formula; symmetry; functional; intensity reflection coefficient at 450 nm [%]; intensity reflection coefficient at 550 nm [%]; intensity reflection coefficient at 633 nm [%]; intensity reflection coefficient at 650 nm [%]
Al₃Au₂Sr; #12; r²SCAN; 46; 52; 62; 63
Y5Sn2Si2; Cmce; r²SCAN; 38; 42; 45; 46
Bi₂Sc₂Ca₂P; #139; r2SCAN+rVV10; 45; 37; 39; 40
Pd6GeBi2; Immm; r²SCAN; 52; 57; 61; 62
Ir₃Si; #140; r²SCAN; 60; 56; 58; 57
Sc4Zn3In; R-3m; r²SCAN; 47; 50; 54; 54
FeTi₆Te₂; #189; r²SCAN; 52; 50; 54; 54
AuNb₃C; #63; r²SCAN; 53; 57; 56; 56